Calculated properties

| crystal | functional | remark | result |
|---|---|---|---|
| hexagonal WS2(0001)/SiC(111)B (F-43m) heterointerface | r²SCAN+rVV10 with HSE06 band edges | - | E_v(WS2) - E_v(SiC) 0.16 eV; E_c(WS2) - E_c(SiC) -0.56 eV |
| tetragonal AgAlS2(101)/tetragonal ZnSiAs2(101) heterointerface | r²SCAN+rVV10 with dielectric-dependent hybrid r²SCAN band edges | this method missed its lab check | E_v(AgAlS2) - E_v(ZnSiAs2) -1.26 eV; E_c(AgAlS2) - E_c(ZnSiAs2) 0.78 eV |
| F-43m TiPtSn(110) on Pna21 BiInO3(010) | r²SCAN+rVV10 with HSE06 band edges | - | E_v(TiPtSn) - E_v(BiInO3) 1.72 eV |
| trigonal Si3N4(10-10)/cubic PbSe(111) heterointerface | r²SCAN+rVV10 with HSE06 band edges | - | E_v(Si3N4) - E_v(PbSe) -1.66 eV |
| hexagonal CuI(10-10)/tetragonal Ga2Te5(100) heterointerface | r²SCAN+rVV10 with HSE06 band edges | - | E_v(CuI) - E_v(Ga2Te5) 0.65 eV; E_c(CuI) - E_c(Ga2Te5) 1.75 eV |
| P63mc CdS(11-20) on P3121 GeO2(10-11) | r²SCAN+rVV10 with HSE06 band edges | - | E_v(CdS) - E_v(GeO2) 2.40 eV; E_c(CdS) - E_c(GeO2) -0.84 eV |
| I-42d CuInSe2(110) on P-4m2 AlGaAs2(112) [zincblende (110)], fit 2 | r²SCAN+rVV10 | not checked against measurements | E_v(CuInSe2) - E_v(AlGaAs2) 0.32 eV; E_c(CuInSe2) - E_c(AlGaAs2) -1.04 eV |
| Pnma BaCl2(001) on P21/m In6S7(001) | r²SCAN+rVV10 with HSE06 band edges | - | E_v(BaCl2) - E_v(In6S7) -2.15 eV; E_c(BaCl2) - E_c(In6S7) 3.40 eV |